Simulation summary

| Compound | Space group | System | Theory | Remark | Result |
|---|---|---|---|---|---|
| SnPt2S2Te4 | C2/m, monoclinic | - | r²SCAN+D3(BJ) | - | density ρ 8.015 g cm⁻³; mean nearest-neighbour distance 2.563 angstrom; unit-cell parameter a 13.12 angstrom; cell parameter along the b axis 3.947 angstrom; c-axis lattice parameter 8.785 angstrom; cell angle beta (conventional cell) 99.18 deg |
| AgBi3S6 | P-1, triclinic | ε_[010] = +1.6%, uniaxial | optPBE-vdW | - | calculated band-gap energy 0.00 eV |
| Al6P2AsSb3 | P3m1 | +1.5% biaxial strain in the (11-20) plane | r²SCAN+D3(BJ) | - | volume per atom 25.4 Å3/atom |
| HfTa3Nb2Au2 | I4mm, tetragonal | - | LDA | doubtful: it includes the strain energy of another functional's geometry | Ta2NbAu–Hf2NbAu mixing energy (P4/mmm endmembers as reference) -6.941 meV per atom |